Simulation summary

Crystal; System; Theory; Remark; Result
cleavage of the Ga–P bond by aqueous OH⁻ in the Ga(OH)₂(H₂O)-PH₂ cluster model of GaP; 4 additional explicit water molecules, 1 M etchant, hydrolysis; r2SCAN-D4/SMD//B3LYP-D4; "this method missed its lab check; in ωB97M-V/SMD it lies below a neighboring minimum, so is no barrier from that side; includes the metal's uptake of water; the metal may hold too few waters"; G(TS2) − G(separated reactants) for H transfer at 25 °C 3.1 kJ/mol
aqueous-phase scission of the yttrium–oxygen bond in Y(OH)₂(H₂O)-OY(OH)₂(H₂O) (a molecular model for Y₂O₃) by H₃PO₄; 3 additional explicit H₂O, etchant at 1 mol L⁻¹, path starting with binding of the new group at the metal center; r2SCAN-D4/SMD//B3LYP-D4; "this method missed its lab check; in ωB97M-V/SMD it lies below a neighboring minimum, so is no barrier from that side; includes the metal's uptake of water; the metal may hold too few waters; forms with a further bridge, which can be much lower, were left out"; G(TS2) − G(separated reactants) for H transfer at 25 °C -150.1 kJ/mol
Si–O bond cleavage by HF in the low-k organosilicate cluster model Si(CH₃)₂(OH)-OH in aqueous solution; with 3 extra explicit water molecules and 1 M etchant, via an associative route; DLPNO-CCSD(T)/CBS//B3LYP-D4 plus ωB97M-V/SMD solvation; "this method missed its lab check; in ωB97M-V/SMD it lies below a neighboring minimum, so is no barrier from that side"; ΔG(separated reactants → TS2) for Si–O bond cleavage with 2 transfers of H at 25 °C 87.7 kJ/mol
aqueous-phase scission of the silicon–oxygen bond in Si(OH)₃-OSiH₃ (a molecular model for SiO₂) by HF; with 2 extra explicit water molecules and 1 M etchant, via an associative route; LC-ωPBE-D3(BJ)/SMD//B3LYP-D4; "this method missed its lab check; in ωB97M-V/SMD it lies below a neighboring minimum, so is no barrier from that side"; "G(TS2) − G(separated reactants) for H transfer at 25 °C 47.1 kJ/mol; ΔG‡ for Si-O bond cleavage via TS3 measured from the separated reactants at 25 °C 46.1 kJ/mol"